Simulation summary

At the r2SCAN meta-GGA level, an O atom (bonded to 1 Ga and 3 Zn; 2.58 Å from the defect) at an O vacancy holding two H (charge 0; as two H on metals; the missing O was bonded to 1 Ga and 3 Zn; nearest metals Zn at 1.6 Å, Ga at 1.9 Å, Zn at 1.9 Å, Zn at 3.0 Å and Zn at 3.2 Å) in non-crystalline Ga-Zn oxide of metal composition Ga:Zn = 1:2 (remark: such values missed their lab check; a learned potential made the glass) shows a nuclear quadrupole coupling constant C_Q of ¹⁷O of -2.36 MHz and an EFG tensor asymmetry of 0.57.
According to r2SCAN meta-GGA, an O atom (bonded to 2 In and 2 Zn; to 2 In and 1 Zn without the defect; 3.08 Å from the defect) at interstitial H (charge -1; as H on metal; nearest metals In at 2.0 Å, In at 2.0 Å, In at 2.3 Å, Zn at 3.0 Å and Zn at 3.0 Å) in amorphous In-Ga-Zn-O (In:Ga:Zn = 4:2:3) (remark: such values missed their lab check; a learned potential made the glass; usually not the lowest form at this charge; includes a lasting rearrangement of the glass) has a nuclear quadrupole coupling constant C_Q of ¹⁷O of 2.95 MHz and an EFG tensor asymmetry of 0.17.
At the r2SCAN meta-GGA level, an O atom (bonded to 2 Ga and 1 Zn; to 1 In, 2 Ga and 1 Zn without the defect; 3.11 Å from the defect) at an O vacancy holding one H (charge -1; as H on metal; the missing O was bonded to 2 In and 1 Zn; nearest metals In at 1.6 Å, In at 1.8 Å, Zn at 2.2 Å, Zn at 2.6 Å and In at 3.4 Å) in a-InGaZnO4 (low density, 5.24 g/cc) (remark: such values missed their lab check; a learned potential made the glass; metals trap two of the electrons, and in HSE06 such forms are almost never as stable as charge +1) shows a nuclear quadrupole coupling constant C_Q of ¹⁷O of 4.29 MHz and an EFG tensor asymmetry of 0.69.
According to r2SCAN meta-GGA, an O atom (bonded to 4 In; 3.45 Å from the defect) at an O vacancy (charge 0; the missing O was bonded to 3 In; nearest metals In at 1.8 Å, In at 1.8 Å, In at 2.5 Å, In at 3.4 Å and In at 3.7 Å) in amorphous In2O3 (remark: such values missed their lab check; a learned potential made the glass; the sign means little, as η is near 1) has a nuclear quadrupole coupling constant C_Q of ¹⁷O of -2.45 MHz and an EFG tensor asymmetry of 0.91.
According to HSE06 on r²SCAN geometries, an O atom (bonded to 2 Ga and 1 Zn; 3.91 Å from the defect) at interstitial H (charge -1; as H on metal; nearest metals Ga at 1.6 Å, Ga at 2.1 Å, Zn at 2.9 Å, Ga at 3.2 Å and Ga at 3.2 Å) in amorphous In-Ga-Zn-O (In:Ga:Zn = 2:1:2) (remark: such values missed their lab check; a learned potential made the glass; usually not the lowest form at this charge; the sign means little, as η is near 1) has a nuclear quadrupole coupling constant C_Q of ¹⁷O of -2.54 MHz.
At the HSE06 on r²SCAN geometries level, an O atom (bonded to 3 In and 1 Zn; 3.02 Å from the defect) at an O vacancy holding two H (charge 0; as two H on metals; the missing O was bonded to 2 In and 2 Zn; nearest metals Zn at 1.9 Å, In at 2.2 Å, Zn at 2.5 Å, In at 2.5 Å and Zn at 3.0 Å) in amorphous In-Ga-Zn-O (In:Ga:Zn = 3:1:1) (remark: such values missed their lab check; a learned potential made the glass) shows a nuclear quadrupole coupling constant C_Q of ¹⁷O of -2.42 MHz.
At the r2SCAN meta-GGA level, an O atom (bonded to 4 Ga; 3.65 Å from the defect) at an O vacancy (charge +2; the missing O was bonded to 3 Ga; nearest metals Ga at 2.1 Å, Ga at 2.4 Å, Ga at 3.0 Å, Ga at 3.2 Å and Ga at 3.5 Å) in amorphous Ga2O3 (remark: such values missed their lab check; a learned potential made the glass; the structure isn't a minimum in HSE06; includes a lasting rearrangement of the glass) shows a nuclear quadrupole coupling constant C_Q of ¹⁷O of 2.04 MHz and an EFG tensor asymmetry of 0.36.
According to LAK on r²SCAN geometries, an O atom (bonded to 1 Ga and 2 Zn at 1.76 to 1.93 Å) in amorphous In-Ga-Zn-O (In:Ga:Zn = 2:1:1) (undefected host, quenched structure no. 7) (remark: such values missed their lab check; a learned potential made the glass) has a nuclear quadrupole coupling constant C_Q of ¹⁷O of 4.29 MHz.
At the r²SCAN with semicore states level, an O atom (bonded to 2 In at 2.00 to 2.04 Å) in non-crystalline In-Ga oxide of metal composition In:Ga = 1:1 (undefected host, quenched structure no. 4) (remark: such values missed their lab check; a learned potential made the glass) shows a nuclear quadrupole coupling constant C_Q of ¹⁷O of 5.79 MHz.
According to HSE06 on r²SCAN geometries, an O atom (of a hydroxyl; neighbours Zn at 2.07 Å (which has 4 O), In at 2.22 Å (5 O), In at 2.32 Å (6 O); H at 0.969 Å; 0.97 Å from the defect) at interstitial H (charge -1; as a hydroxyl; nearest metals Zn at 2.4 Å, Zn at 2.5 Å, In at 2.8 Å, In at 2.9 Å and In at 2.9 Å) in amorphous In-Ga-Zn-O (In:Ga:Zn = 2:2:1) (remark: such values missed their lab check; a learned potential made the glass; metals trap two of the electrons, and in HSE06 such forms are almost never as stable as charge +1; includes a lasting rearrangement of the glass) has a nuclear quadrupole coupling constant C_Q of ¹⁷O of -6.27 MHz and an EFG tensor asymmetry of 0.13.
According to r2SCAN meta-GGA, an O atom (bonded to 1 In and 2 Zn; 2.59 Å from the defect) at interstitial H (charge -1; as H on metal; nearest metals Zn at 1.7 Å, Zn at 1.9 Å, In at 2.2 Å, Zn at 2.7 Å and Ga at 3.5 Å) in amorphous In-Ga-Zn-O (In:Ga:Zn = 1:1:2) (remark: such values missed their lab check; a learned potential made the glass; usually not the lowest form at this charge; the sign means little, as η is near 1) has a nuclear quadrupole coupling constant C_Q of ¹⁷O of 4.05 MHz and an EFG tensor asymmetry of 0.93.
At the r2SCAN meta-GGA level, an O atom (bonded to 2 In and 2 Zn; 2.66 Å from the defect) at an O vacancy (charge +2; the missing O was bonded to 1 In, 1 Ga and 2 Zn; nearest metals Zn at 2.1 Å, Zn at 2.2 Å, In at 2.4 Å, Ga at 2.5 Å and In at 3.0 Å) in amorphous In-Ga-Zn-O (In:Ga:Zn = 2:1:3) (remark: such values missed their lab check; a learned potential made the glass) shows a nuclear quadrupole coupling constant C_Q of ¹⁷O of -2.67 MHz and an EFG tensor asymmetry of 0.64.
At the HSE06 on r²SCAN geometries level, an O atom (bonded to 2 In, 1 Ga and 1 Zn; 2.82 Å from the defect) at an O vacancy holding two H (charge +2; as one H on metal and a hydroxyl; the missing O was bonded to 3 In and 1 Ga; nearest metals Ga at 1.8 Å, In at 2.3 Å, In at 2.3 Å, In at 2.3 Å and In at 3.5 Å) in amorphous In-Ga-Zn-O (In:Ga:Zn = 5:1:3) (remark: such values missed their lab check; a learned potential made the glass) shows a nuclear quadrupole coupling constant C_Q of ¹⁷O of 2.40 MHz.
At the r²SCAN with semicore states level, an O atom (bonded to 3 In and 1 Ga at 1.92 to 2.25 Å) in non-crystalline In-Ga oxide of metal composition In:Ga = 2:1 (undefected host, quenched structure no. 2) (remark: such values missed their lab check; a learned potential made the glass) shows a nuclear quadrupole coupling constant C_Q of ¹⁷O of -3.03 MHz.
According to r2SCAN meta-GGA, an O atom (bonded to 1 In and 3 Zn at 1.97 to 2.17 Å) in amorphous In-Zn oxide (In:Zn = 1:5) (defect-free, quenched sample 1) (remark: such values missed their lab check; a learned potential made the glass) has a nuclear quadrupole coupling constant C_Q of ¹⁷O of -1.76 MHz and an EFG tensor asymmetry of 0.70.
At the r2SCAN meta-GGA level, an O atom (bonded to 1 Ga and 2 Zn; 3.73 Å from the defect) at interstitial H (charge -1; as a hydroxyl; nearest metals Zn at 2.5 Å, Zn at 2.5 Å, Zn at 2.6 Å, Zn at 2.8 Å and Zn at 3.0 Å) in amorphous In-Ga-Zn oxide (In:Ga:Zn = 1:3:6) (remark: such values missed their lab check; a learned potential made the glass; it may ionize in a larger cell; metals trap two of the electrons, and in HSE06 such forms are almost never as stable as charge +1) shows a nuclear quadrupole coupling constant C_Q of ¹⁷O of 5.29 MHz and an EFG tensor asymmetry of 0.12.
According to r2SCAN meta-GGA, an O atom (bonded to 1 In and 3 Zn; 2.56 Å from the defect) at an O vacancy holding two H (charge 0; as two H on metals; the missing O was bonded to 2 In and 2 Zn; nearest metals Zn at 1.9 Å, Zn at 2.3 Å, In at 2.4 Å, In at 2.6 Å and Zn at 2.7 Å) in non-crystalline In-Zn oxide of metal composition In:Zn = 1:3 (remark: such values missed their lab check; a learned potential made the glass; includes a lasting rearrangement of the glass; the sign means little, as η is near 1) has a nuclear quadrupole coupling constant C_Q of ¹⁷O of -2.69 MHz and an EFG tensor asymmetry of 0.94.
At the r²SCAN with semicore states level, an O atom (bonded to 1 In and 2 Ga at 1.84 to 2.18 Å) (the lower in coupling of 2 such) in amorphous In-Ga-Zn-O (In:Ga:Zn = 2:3:1) (undefected host, quenched structure no. 2) (remark: such values missed their lab check; a learned potential made the glass) shows a nuclear quadrupole coupling constant C_Q of ¹⁷O of 5.12 MHz.
According to LAK on r²SCAN geometries, an O atom (bonded to 4 Zn at 1.95 to 2.00 Å) in amorphous Ga-Zn oxide (Ga:Zn = 1:5) (defect-free, quenched sample 2) (remark: such values missed their lab check; a learned potential made the glass; the sign means little, as η is near 1) has a nuclear quadrupole coupling constant C_Q of ¹⁷O of 1.65 MHz.
At the r2SCAN meta-GGA level, an O atom (bonded to 2 In and 1 Ga; 1.76 Å from the defect) at interstitial H (charge -1; as a hydroxyl; nearest metals In at 2.6 Å, In at 2.7 Å, In at 2.9 Å, In at 2.9 Å and Ga at 3.2 Å) in amorphous In-Ga-Zn-O (In:Ga:Zn = 3:2:1) (remark: such values missed their lab check; a learned potential made the glass; it may ionize in a larger cell; metals trap two of the electrons, and in HSE06 such forms are almost never as stable as charge +1) shows a nuclear quadrupole coupling constant C_Q of ¹⁷O of 4.90 MHz and an EFG tensor asymmetry of 0.05.